Simulation summary

Within PBE0-D3(BJ), the gas-phase reaction Hf(OMe)4(CO) → Hf(OMe)4 + CO is found to have a Hf-C distance to the leaving ligand in the reactant of 2.897 Å, a total Wiberg-Mayer bond order to the leaving ligand of 0.15, a relaxed force constant of the bond that breaks of 4 N/m, a Bader charge on the leaving ligand in the reactant of 0.00 e and an electronic dissociation energy to unrelaxed fragments of 18 kJ/mol.
Within PBE0-D3(BJ), the gas-phase reaction HfCl3(dmp) → HfCl3 + dmp (dmp: 3-dimethylaminopropyl) is found to have a Hf-C distance to the leaving ligand in the reactant of 2.215 Å, a Hf-N distance to the leaving ligand in the reactant of 2.420 Å, a total Wiberg-Mayer bond order to the leaving ligand of 1.15, a Bader charge on the leaving ligand in the reactant of -0.44 e and an electronic dissociation energy to unrelaxed fragments of 498 kJ/mol.
the gas-phase reaction Hf(CH2tBu)Cl3 → HfCl3 + CH2tBu was studied in PBE0-D3(BJ), where its Hf-C distance to the leaving ligand in the reactant equals 2.167 Å, its total Wiberg-Mayer bond order to the leaving ligand equals 0.90, its relaxed force constant of the bond that breaks equals 203 N/m, its Bader charge on the leaving ligand in the reactant equals -0.47 e and its electronic dissociation energy to unrelaxed fragments equals 366 kJ/mol.